the reaction CH3CH2CH2CH3* → CH3CH2CH2CH2* + H* on Al-terminated Al3Ti(110) was studied in harmonic transition-state theory on optB88-vdW//rev-vdW-DF2 (remark: the same calculation in rev-vdW-DF2 missed its lab check on barriers), where its log₁₀ of the forward rate constant kf (s⁻¹) at 200 °C equals -4.4, its log₁₀ of the forward rate constant kf (s⁻¹) at 300 °C equals -1.6, its log₁₀ of the forward rate constant kf (s⁻¹) at 400 °C equals 0.4, its log10 of the reverse rate constant in s⁻¹ at 300 °C, per site at unit coverages equals 3.2 and its log10 of the reaction probability per incident gas molecule at 300 °C equals -13.5.
Within PBEsol, Pca2₁ ZrO2 (biaxially strained (+1%) (111) film, monodomain state, direction 1 the long axis and direction 3 the polar axis, with P measured from fluorite) (remark: not checked against measurements) is found to have a stiffness coefficient C44 of 79 GPa, a stiffness coefficient C55 of 77 GPa and a stiffness coefficient C66 of 114 GPa.
An O atom (bonded to 1 In and 3 Zn; 3.26 Å from the defect) at an O vacancy (charge 0; the missing O was bonded to 1 In and 4 Zn; nearest metals Zn at 1.7 Å, Zn at 1.7 Å, In at 2.3 Å, Zn at 2.3 Å and Zn at 2.4 Å) in amorphous InZnO_x (In/Zn = 1/5) was studied in r2SCAN (remark: not checked against measurements; a learned potential made the glass; it may ionize in a larger cell; with the core hole its sign may differ), where its initial-state contribution to the O 1s binding energy shift from the average over O atoms in the defect-free film equals 0.52 eV and its initial-state O 1s core-level binding energy shift relative to the same atom in the defect-free structure equals -0.27 eV.
Within r2SCAN+rVV10, α-cristobalite SiO2(101) with 4.9 Si-CH3 per nm² (remark: a thin slab's edges, which may be those of its other face) is found to have a valence-band maximum (VBM) referenced to the vacuum level of -7.33 eV.
The reaction NH2* + aniline → NHPh* + NH3 on amino-functionalized HfO2(001) (monoclinic phase, μ-NH2 coverage 3.8/nm², μ-OH coverage 3.8/nm²) (1.06 nm² supercell, gas pressure 10 Pa) was studied in transition-state theory on r2SCAN+rVV10 (remark: this method missed its lab check on sticking probabilities; the slab has a lower form), where its Ea(from adsorbed state, 250 °C) in the Arrhenius rate law equals 0.77 eV, its log10(A / s⁻¹) for the reaction from the adsorbed state at 250 °C equals 13.0, its log10 of the rate constant from the adsorbed state in s⁻¹ at 250 °C equals 5.6, its log10(k_rev/s⁻¹) at 250 °C equals 12.5 and its log10 of the reaction probability at 250 °C equals -3.6.
the reaction Ru(Me-amd)2(CO)2* → Ru(CH3NC(CH3)NCH2)(Me-amd)(CO)2* + H* on Ru/Si-terminated CsCl-type RuSi(110) (Me-amd: N,N'-dimethylacetamidinate) was studied in r2SCAN+rVV10//rev-vdW-DF2 (remark: the same calculation in rev-vdW-DF2 missed its lab check; no saddle, and the path may rise further), where its energy of the highest point on the proposed path relative to the adsorbed reactant equals 0.66 eV and its E_max(proposed path) − E(gas-phase reactant) equals -0.50 eV.
The inversion boundary (IDB* model) with (10-10) boundary plane in InN (indium nitride) (P63mc) (electron concentration 10×10²⁰ cm⁻³) was studied in r2SCAN (remark: not checked against measurements), where its fault energy per unit area equals 213 mJ/m².
Within r2SCAN, an O atom (bonded to 4 In; 2.67 Å from the defect) at an O vacancy (charge +2; the missing O was bonded to 2 In and 1 Ga; nearest metals In at 2.1 Å, Ga at 2.5 Å, In at 2.6 Å, In at 3.2 Å and In at 3.3 Å) in amorphous InGaO_x (In/Ga = 1/1) (remark: such values missed their lab check; a learned potential made the glass; includes a lasting rearrangement of the glass) is found to have a ¹⁷O quadrupolar coupling constant C_Q of 2.80 MHz and a quadrupole asymmetry parameter η of 0.46.
Within transition-state theory on optB88-vdW//r2SCAN+rVV10, tetrakis(dimethylamido)hafnium adsorbed on a full inhibitor layer of butylphosphonic acid (bound by BuPO3H2 + OH* → PC4H10O3* + H2O; 3.4 per nm²) on amorphous TiO2 with 4.1 OH per nm² (1.46 nm² cell, gas at 10 Pa) (remark: not checked against measurements; one patch of a glass that a learned potential made; with estimated vibrations) is found to have a log10 θeq of the intact molecule at 250 °C, neglecting reactions of -3.3.
Substitutional arsenic on the germanium site in rutile germanium dioxide (lowest-energy configuration for each charge state) was studied in HSE06 (remark: not checked against measurements), where its Ω_rel for q = +1 with EF at the valence-band maximum equals -0.8 Å^3, its trace of the relaxation volume tensor for q = +1, EF at the CBM equals 7.7 Å^3, its formation energy shift per percent of tensile biaxial (001) strain, q = +1, at EF = EV equals 2 meV/% and its slope of defect formation energy vs. tensile strain, uniaxial stress along [100], charge +1, Fermi level at the valence band edge equals 0 meV/%.
The reaction Ru(PhEt)(Et-chd) → Ru(PhEt)* + Et-chd* (Ru(PhEt)(Et-chd) = (1-ethyl-1,4-cyclohexadiene)(ethylbenzene)ruthenium) at a full inhibitor layer of acetylacetone (enol) (bound by Hacac → C5H7O2* + ½ H2; 2.5 per nm²) on clean (0001) surface of ruthenium (1.57 nm² supercell, gas pressure 10 Pa) was studied in transition-state theory on rev-vdW-DF2//r2SCAN+rVV10 (remark: not checked against measurements; from a constrained structure, not a true saddle; the final products' energy is unknown; the inhibitors move aside, over an unknown barrier; with estimated vibrations), where its log10 of the site-normalized net reaction rate in s⁻¹ at 150 °C, with competing channels neglected equals -37.3, its log10 of the site-normalized net reaction rate in s⁻¹ at 250 °C, with competing channels neglected equals -30.2 and its log10 of the site-normalized net reaction rate in s⁻¹ at 350 °C, with competing channels neglected equals -25.4.
Within LAK on r2SCAN geometries, an O atom (bonded to 1 In, 1 Ga and 1 Zn; 2.80 Å from the defect) at an O vacancy holding one H (charge +1; as H on metal; the missing O was bonded to 2 In and 2 Zn; nearest metals Zn at 1.9 Å, In at 2.1 Å, In at 2.5 Å, Zn at 3.0 Å and Ga at 3.4 Å) in non-crystalline In–Ga–Zn oxide with [In]:[Ga]:[Zn] = 1:1:2 (remark: such values missed their lab check; a learned potential made the glass) is found to have a ¹⁷O quadrupolar coupling constant C_Q of 4.14 MHz.
Within rev-vdW-DF2, the reaction CHNC(CH3)NCH* → CHNC(CH3)NC* + H* on Al/Co-terminated CoAl(110) (remark: this method missed its lab check) is found to have a barrier height from the adsorbed reactant to the transition state of 0.33 eV.
Within r2SCAN+rVV10, a 6-atom Ni cluster on monolayer MoS2 (lowest heaped or upright form) is found to have a closest Ni···Ni contact within the cluster of 2.31 angstrom, a closest contact with a surface S atom of 2.07 angstrom, an overall charge state of the cluster from Bader charge analysis of 1.61 e, a net Hirshfeld spin moment of the cluster of 0.3 μB and a binding energy of the cluster to the surface, relative to the free cluster in the same frozen geometry (positive if bound) of 10.74 eV.
the elementary step Ti(NH3)F3* → Ti(NH2)F3* + H* at the N/Ti-terminated (100) surface of TiN was studied in harmonic transition-state theory on optB88-vdW//rev-vdW-DF2 (remark: the same calculation in rev-vdW-DF2 missed its lab check on barriers), where its log₁₀ of the forward rate constant kf (s⁻¹) at 200 °C equals 7.0, its log₁₀ of the forward rate constant kf (s⁻¹) at 300 °C equals 7.8, its log₁₀ of the forward rate constant kf (s⁻¹) at 400 °C equals 8.3 and its log10 of the reverse rate constant in s⁻¹ at 300 °C, per site at unit coverages equals 1.0.
polar orthorhombic (Pca21) ZrO2 with Ga on 6.25% of the cation sites and Ta on 6.25% of the cation sites (no applied stress, Zr28Ga2Ta2O64 quasirandom supercell (one configuration), homogeneous reversal via polar-spacer layer interchange) was studied in r2SCAN (remark: not checked against measurements), where its energy of the switched state referenced to the as-built state, dopants staying on the same sites equals 8.4 meV per formula unit and its c-axis spontaneous polarization, half the polarization change on switching equals 44.8 μC cm⁻².
Within HSE06-D3(BJ)//r2SCAN+rVV10, the reaction O-H* + RuCpEt(CO)2 → O-RuEt(CO)2* + CpH (RuCpEt(CO)2 = dicarbonyl(cyclopentadienyl)(ethyl)ruthenium) on OH-covered Cu2O(100) (5.6 bridging OH per nm²), a model for native Cu oxide (surface cell area 1.43 nm²) (remark: not checked against measurements) is found to have an adsorbed-product state energy with respect to the isolated reactants of 0.62 eV, an E(separated products) − E(separated reactants) of 0.82 eV, an overall reaction energy, separated reactants to separated products (annealed surface) of 0.63 eV and a gaseous product desorption energy of 0.20 eV.
an As dangling bond (backed by one Al, one Ga and one In) near the interface of Al2O3 on As-terminated In0.5Ga0.5As(001) (1.0 Å into the In0.5Ga0.5As from interface 2, the lower As-terminated (001) face of In0.5Ga0.5As against Al2O3, total charge +1, reaction: As-H + H in a bond of the channel → bare As + H2) was studied in HISS + transition-state theory with a kT/h prefactor (remark: one path at one site in one model; the bonds that change differ from those named; more than one step, with one saddle converged; a lower spin state wasn't relaxed; not checked against measurements), where its log10 of the ZPE-corrected forward rate constant in s⁻¹ at 125 °C equals -17.9, its log10 of the ZPE-corrected forward rate constant in s⁻¹ at 400 °C equals -5.1, its log10 k_−1 (k_−1 in s⁻¹, reverse step, ZPE-corrected) at 125 °C equals 1.8 and its log10 k_−1 (k_−1 in s⁻¹, reverse step, ZPE-corrected) at 400 °C equals 6.6.
An O atom (bonded to 3 In and 1 Zn at 1.96 to 2.47 Å) in non-crystalline In–Ga–Zn oxide with [In]:[Ga]:[Zn] = 3:1:2 (defect-free, melt-quenched sample 7) was studied in r2SCAN (remark: such values missed their lab check; a learned potential made the glass), where its ¹⁷O quadrupolar coupling constant C_Q equals 3.44 MHz and its quadrupole asymmetry parameter η equals 0.60.
Within HSE06 on r2SCAN geometries, the (4,1) stacking fault on (0001) in SiC (silicon carbide) (P63mc) (4H polytype, Zhdanov notation read towards the Si face, fault repeat distance 53 Å) is found to have a calculated energy gap Eg of the pristine crystal (no fault) of 3.139 eV.
Within HSE06, O vacancy with 2 added H atoms near the amorphous Al2O3/amorphous InGaZn4O7 interface (1.9 Å from interface 1 on the amorphous Al2O3 side) (remark: one site in one model; one charge is only metastable; this method missed its lab check) is found to have a (+2/0) charge transition level above the VBM of amorphous InGaZn4O7 of 3.34 eV.
Within ωB97X-D3(BJ), gas-phase silyl group transfer between Zn(C2H5)2 and SiH4 producing Zn(C2H5)(SiH3) and C2H6 is found to have a H–C internuclear separation for the new bond in the second-listed product of 1.10 angstrom and a Mayer bond order of the new H-C bond in the second product of 0.98.
Within ωB97M-V/SMD//B3LYP-D4, the second transition state in the aqueous cleavage of the Si-O bond of Si(OPO(OH)2)(OSiH3)2-OSiH3 (a cluster model of SiO2) by water (3 further explicit waters, in pure water, associative path; at this point: H transfer) is found to have a Si-O Wiberg bond order (bond to the leaving group) of 0.65, an IAO-derived charge of the silicon center of 1.87 e and a net atomic charge of the leaving O from IAO population analysis of -0.99 e.
Within r2SCAN, substitutional N on the O site at a pure-screw threading dislocation (b = c) in ZnO (zinc oxide) (P63mc) (b = [0001], u = [0001], lowest-energy core of those found, linear defect density 1/(10.4 Å)) (remark: this method missed its lab check in Si) is found to have an Eb to the dislocation (Eb > 0 attractive), EF − E_VBM = 0.1 eV of 2.05 eV and an Eb to the dislocation (Eb > 0 attractive), EF − E_VBM = 1.17 eV of 0.57 eV.
The reaction Hf(NMe2)3* → Hf(NMe2)2* + NMe2* (further dissociation; following Hf(NMe2)4 → Hf(NMe2)3* + NMe2*; the grafted Hf is bonded to three Ge of the surface) on bare Ge(100)-p(2×2), buckled-dimer reconstruction (1.28 nm² supercell) was studied in rev-vdW-DF2//r2SCAN+rVV10 (remark: not checked against measurements), where its Ea from an intermediate equals 2.20 eV and its ΔE‡_rev equals 0.07 eV.
Within HSE06 on r2SCAN+rVV10 geometries, monoclinic P21/c HfO2 doped with 6.25% Te on the cation sites (relaxed lattice parameters and positions (zero stress), one Hf30Te2O64 SQS, no configurational averaging) (remark: not checked against measurements) is found to have a calculated VBM–CBM gap (counting any defect levels) of 4.70 eV.
The reaction [C2H3O2]* + Mo(C6H6)2 → [C2H3O2]Mo(C6H6)* + C6H6 at a full inhibitor layer of acetic acid (bound by AcOH + OH* → C2H3O2* + H2O; 5.4 per nm²) on amorphous Al2O3 with 7.2 OH/nm² (surface cell area 1.11 nm²) was studied in rev-vdW-DF2//r2SCAN+rVV10 (remark: not checked against measurements; a structure isn't fully relaxed; from a constrained structure, not a true saddle; one patch of a glass that a learned potential made; the reference layer relaxed to a lower form; the slab has a lower form), where its saddle-point energy relative to the isolated reactants equals 1.02 eV.
layered hexagonal (held flat) Al0.75Sc0.25N with Mg on 18.8% of the cation sites and compensating vacancies on 6.25% of the N sites (stress-free, one quasi-random Al27Sc12Mg9N45 cell) was studied in HSE06 on r2SCAN+rVV10 geometries (remark: not checked against measurements), where its energy above the wurtzite phase equals -9.5 meV per formula unit.
Within rev-vdW-DF2//r2SCAN+rVV10, the reaction O-H* + Hf(NMe2)4 → O-Hf(NMe2)3* + HNMe2 (Hf(NMe2)4 = tetrakis(dimethylamido)hafnium) at a full inhibitor layer of bis(dimethylamino)dimethylsilane (bound by SiMe2(NMe2)2 + H* → SiC4H12N* + C2H7N; 2.0 per nm²), less one molecule per cell, on OH/NH-covered β-Si3N4(0001), with 6.0 OH nm⁻² and 6.0 NH nm⁻² (surface cell area 1.50 nm²) (remark: not checked against measurements; the separated products may be too high; the slab has a lower form) is found to have an E(separated products) − E(separated reactants) of -1.48 eV.
Within PBE0-D3(BJ)//ωB97X-D3(BJ), dissociative electron ionisation of an isolated BBrI2 molecule giving neutral BBrI, I⁺ and 2 outgoing electrons (remark: not checked against measurements) is found to have a thermochemical threshold at 0 K of 13.72 eV.
the fcc Rh(111) / 7 atomic planes of N-terminated WC-type TaN(0001) / fcc Rh(111) junction (layers named in order from the bottom, domain matching 16:13:16 in surface cells, strain within 1%, close-packed rows offset in azimuth by 14° then 14° relative to the preceding layer, one lead twinned relative to the other) was studied in r2SCAN + Landauer transport (remark: this method missed its lab check on sharp joins of pure metals; an idealized interface; it has moments that may be an artifact), where its ASR (area-specific resistance) equals 9.06 fΩ m², its mean electron reflectivity equals 95.3 % and its Landauer conductance per unit area equals 0.1051 ×10¹⁵ S/m².
An In atom (bonded to 6 O; 2.68 Å from the defect) at an O vacancy holding two H (charge +2; as one H on metal and a hydroxyl; the missing O was bonded to 2 In and 2 Zn; nearest metals In at 2.0 Å, Zn at 2.1 Å, In at 2.7 Å, Zn at 3.3 Å and Zn at 3.4 Å) in amorphous InZnO_x (In/Zn = 2/1) was studied in r2SCAN (remark: not checked against measurements; a learned potential made the glass; without the cell's charged background, about 0.2 eV higher per unit of positive charge; with the core hole its sign may differ), where its initial-state contribution to the In 1s binding energy shift from the average over In atoms in the defect-free film equals 0.47 eV and its initial-state In 1s core-level binding energy shift relative to the same atom in the defect-free structure equals 0.01 eV.